Simulation summary

| formula | space group | system | method | remark | result |
|---|---|---|---|---|---|
| triclinic CuO4W | - | +3% [001] uniaxial strain | SOGGA | - | density of states N(E) averaged over approximately E_F ± 0.4 eV 0.356 states/eV per atom; total energy per atom referenced to zero strain 1.841 meV/atom; uniaxial normal stress (compression negative) 2.074 GPa |
| Ag3BrCl2Te6 | P1 | at 6 GPa | PBEsol | doubtful: the average over energy may be far from the value at the Fermi level itself, and can even change the other way | density of states N(E) averaged over approximately E_F ± 0.4 eV 0.240 states/eV per atom |
| ZrIn2 intermetallic | I4_1/amd | - | PBEsol | - | density of states N(E) averaged over approximately E_F ± 0.4 eV 0.391 states/eV per atom |
| Mn23Si6 (manganese silicide) | Fm-3m | at 1.5 GPa | r2SCAN | doubtful | density of states N(E) averaged over approximately E_F ± 0.4 eV 0.749 states/eV per atom; spin polarization around the Fermi energy -52.39 %; VRH shear modulus G 51.93 GPa; VRH Young's modulus 132.3 GPa; elastic tensor component C11 150.1 GPa; elastic tensor component C12 71.40 GPa |
| Mg5Ni6Al | Immm | on the lattice of Mg5Pt6Al | r2SCAN | - | density of states N(E) averaged over approximately E_F ± 0.4 eV 0.465 states/eV per atom; VRH shear modulus G 40.95 GPa; VRH Young's modulus 98.45 GPa; Poisson's ratio (Hill) 0.202; longitudinal wave speed c_L in a polycrystal 4.908 km s⁻¹; shear sound speed (polycrystalline) 2.998 km s⁻¹ |
| Ge2Ni7Si2 | P3m1 | - | PBEsol | - | density of states N(E) averaged over approximately E_F ± 0.4 eV 0.516 states/eV per atom |
| Ba2CoO6P | Fm-3m | ferromagnetic configuration | PBEsol+SOC | - | density of states N(E) averaged over approximately E_F ± 0.4 eV 0.418 states/eV per atom; maximum local spin moment 2.748 Bohr magnetons; largest magnitude of the atomic orbital moment μ_L 0.148 Bohr magnetons |
| PtTa2O6 | P42/mnm | - | PBEsol | doubtful: a missing or small moment may come from starting with too little spin, or none | density of states N(E) averaged over approximately E_F ± 0.4 eV 0.422 states/eV per atom |
| Mn3Pt5 intermetallic | P2/m | - | PBEsol | - | density of states N(E) averaged over approximately E_F ± 0.4 eV 0.683 states/eV per atom; maximum local spin moment 3.611 Bohr magnetons |
| YPd2Bi | Pm-3m | - | MGGAC | doubtful | density of states N(E) averaged over approximately E_F ± 0.4 eV 0.362 states/eV per atom |
| Mg2ZrTaN4 | Imma | Imma order with 62% unlike pairs | r²SCAN+SOC | - | density of states N(E) averaged over approximately E_F ± 0.4 eV 0.136 states/eV per atom |
| WRuCoAl9 | R3 | - | LDA | - | density of states N(E) averaged over approximately E_F ± 0.4 eV 0.395 states/eV per atom; spin polarization around the Fermi energy -30.25 %; maximum local spin moment 0.820 Bohr magnetons |
| NbV7C8 | P3m1 | - | r2SCAN | - | density of states N(E) averaged over approximately E_F ± 0.4 eV 0.677 states/eV per atom |
| MoNb2S6Se2W | P1 | biaxially strained by -2% in the (001) plane | r²SCAN+D3(BJ) | - | density of states N(E) averaged over approximately E_F ± 0.4 eV 0.427 states/eV per atom; total energy per atom referenced to zero strain 7.306 meV/atom; average of the two in-plane principal stresses (tension taken as positive) -3.033 GPa |
| AgFe2SbTe4 | Aem2 | - | PBEsol | - | density of states N(E) averaged over approximately E_F ± 0.4 eV 0.786 states/eV per atom; spin polarization around the Fermi energy 3.61 %; maximum local spin moment 2.681 Bohr magnetons |
| PuGa intermetallic | I4/mmm | - | TM | - | density of states N(E) averaged over approximately E_F ± 0.4 eV 2.018 states/eV per atom; spin polarization around the Fermi energy 74.37 %; maximum local spin moment 5.280 Bohr magnetons |
| MoTaS4 (molybdenum tantalum sulfide) | Pmmn | - | LDA | - | density of states N(E) averaged over approximately E_F ± 0.4 eV 0.498 states/eV per atom |
| LuAu3As2 (lutetium gold arsenide) | C2/m | at 5 GPa | PBEsol | - | density of states N(E) averaged over approximately E_F ± 0.4 eV 0.229 states/eV per atom |
| C4Ge3Si5Sn2 | R3m | at 0.5 GPa | GFN1-xTB (tight binding) | - | density of states N(E) averaged over approximately E_F ± 0.4 eV 0.231 states/eV per atom |
| Sc9Al3N2 | P-3m1 | -1.5% biaxial strain in the (0001) plane | mBEEF | - | density of states N(E) averaged over approximately E_F ± 0.4 eV 0.757 states/eV per atom |
| Pt5PdCo6 intermetallic | Immm | - | r2SCAN | - | density of states N(E) averaged over approximately E_F ± 0.4 eV 0.831 states/eV per atom; spin polarization around the Fermi energy -63.23 %; maximum local spin moment 2.184 Bohr magnetons |
| Ge3Sn8C | P3m1 | -3% biaxial strain in the (0001) plane | rMS-RPBEl | - | density of states N(E) averaged over approximately E_F ± 0.4 eV 0.189 states/eV per atom |
| HfTi2N3 (hafnium titanium nitride) | C2/m | +1% biaxial strain parallel to (010), zero out-of-plane strain | LDA | - | density of states N(E) averaged over approximately E_F ± 0.4 eV 0.381 states/eV per atom; total energy per atom referenced to zero strain 4.613 meV/atom; average of the two in-plane principal stresses (tension taken as positive) 7.081 GPa |
| Au2GaS3 | Cc | - | LDA | - | density of states N(E) averaged over approximately E_F ± 0.4 eV 0.268 states/eV per atom |